DFT results

HSE run on AgAu3Cs4 (space group Pmm2, no. 25), Ag-site Zn, 1 out of 4 (remark: doubtful: it includes the strain energy of another functional's geometry) finished: substitutional energy = 0.0 eV
DFT-LDA run on ZnPtSr (space group P4/nmm, no. 129), neutral vacant Pt site, simulation box of 24 atoms finished: average DOS within approximately ±0.4 eV of the Fermi level = 0.451 states/eV per atom
GGA-PBEsol run on ScPdAuAg (space group I-4m2) (remark: without LO-TO splitting) finished: highest-frequency Γ mode without LO–TO splitting = 229 cm^-1
rMS-RPBEl run on ordered Sc2Te0.75Se0.25 (space group Amm2, no. 38) (remark: doubtful: it includes the strain energy of another functional's geometry) finished: heat of formation = -0.8 eV atom⁻¹
r²SCAN run on Al2La8Ge (space group C2/m, no. 12) finished: average DOS within approximately ±0.4 eV of the Fermi level = 0.988 states/eV per atom
PET-MAD-S 1.6 (machine-learned potential) run on Pt2LaB2C (space group I4/mmm, no. 139) finished: V/N = 13 Å³/atom
MACE-MPA-0 (machine-learned potential) run on PbThI2Br4 (space group Cc, no. 9) finished: V/N = 43 Å³/atom
GGA-PBEsol run on D022 Al3Nb, Nb-site As, 1 out of 9 finished: average DOS within approximately ±0.4 eV of the Fermi level = 0.232 states/eV per atom
SOGGA run on NpOSe (space group P4/nmm), Sb substituting for Se, 1 in 8 (remark: doubtful: it includes the strain energy of another functional's geometry) finished: substitutional energy = 2.2 eV
r²SCAN run on AlCu6Co (space group Pmmm, no. 47), Co-site Fe, 1 out of 4 finished: lattice parameter along the a axis = 3.616 Å, b = 3.635 Å, c-axis length = 7.179 Å, avg. dopant–NN distance (12 neighbors) = 2.551 Å, relative change in volume per atom = 0.302 %
r²SCAN run on RuLa2Ca (space group C2/m, no. 12) finished: lattice parameter along the a axis = 12.96 Å, b = 3.981 Å, c-axis length = 10.01 Å
PET-OMAD-S (machine-learned potential) run on WTa7 (space group P-4m2, no. 115) finished: V/N = 18 Å³/atom